Calculated properties

1. CaAlInO4 (space group No. 11): r2SCAN+D4 (remark: doubtful: it includes the strain energy of another functional's geometry) energy of mixing ΔE_mix (reference states: CaAl2O4 and CaIn2O4, both in space group P21/m) 30.4 meV atom⁻¹